Simulation summary

r2SCAN meta-GGA run on Sc2TiN3 (No. 129) finished: volume = 10.7 Å³ per atom
r2SCAN meta-GGA run on Fe3NiAl4 (P4/mmm), neutral Fe vacancy, Fe-rich finished: defect formation energy = 0.11 eV
HSE06 hybrid DFT run on BiSiAsO6 (No. 149) finished: calculated least direct gap = 4.55 eV, calculated band gap with spin-orbit coupling = 3.47 eV
r2SCAN meta-GGA run on Ba2La8Al2Bi2O3 (No. 139) finished: energy of formation = -1.54 eV per atom